DFT results

crystal  theory  remark  valence offset (film less substrate) [eV]  conduction offset (film less substrate) [eV]
trigonal La2O3(0001)/rhombohedral BiI3(0001)  r2SCAN+rVV10 with HSE06 band edges  this method missed its lab check  -0.12  3.36
P41212 TeO2(110) on F-43m ZnS(111)A  r2SCAN+rVV10 with HSE06 band edges  -  -0.11  0.61